BaCaAsF [P4/nmm] was studied in BEEF-vdW, where its calculated bandgap equals 1.52 eV.

Within DFT (r2SCAN), HfNb₂TaN₄ [P3m1] is found to have a calculated bandgap of 0.00 eV.

LaPdBi₂ [P4/nmm] was studied in hybrid DFT (HSE06), where its calculated bandgap equals 0.00 eV.

Ag3SbO4 [P-43n] (+2% uniaxial strain along [110]) was studied in hybrid DFT (HSE06) (remark: doubtful), where its calculated bandgap equals 0.75 eV.

Within GW (G₀W₀@PBEsol), B2 FeSi (at 9 GPa) is found to have a calculated bandgap of 0.00 eV. In the lab, FeSi (cubic, P213) at ambient pressure shows a band gap of 0.06 eV (approximate, below 100 K; gap closes at higher temperature).

Within hybrid DFT (HSE06), Cd₂HgSe₃ [P3m1] is found to have a calculated bandgap of 0.79 eV.

SrTaN₂ [R3̄m] (on the lattice of CaTaN2) was studied in DFT (PBEsol), where its calculated bandgap equals 0.00 eV.

Within HLE17, TeS₂ [P3̄m1] is found to have a calculated bandgap of 0.69 eV.

zircon-type BiVO₄ was studied in hybrid DFT (HSE06), where its calculated bandgap equals 3.73 eV.

AlSnO₃ [P3̄1m] was studied in hybrid DFT (HSE06), where its calculated bandgap equals 3.47 eV.

Within HSEsol, MgPdCuGa [F4̄3m] is found to have a calculated bandgap of 0.00 eV.

CsKNaSb [P3̄m1] (-3% uniaxial strain along [11-20]) was studied in rSCAN, where its calculated bandgap equals 0.71 eV.

Cs₄AuBr₂Cl [P2/m] was studied in hybrid DFT (HSE06), where its calculated bandgap equals 4.02 eV.

ZrPtNi₄ [F4̄3m] (at 2.5 GPa) was studied in DFT (r2SCAN), where its calculated bandgap equals 0.00 eV.

Within MS-B86bl, Cs₂Y₂CaMgSe₆ [Amm2] is found to have a calculated bandgap of 2.62 eV.

Within HISS, LiCo₂Si [Fm3̄m] (on the lattice of LiRh2Si) is found to have a calculated bandgap of 0.00 eV.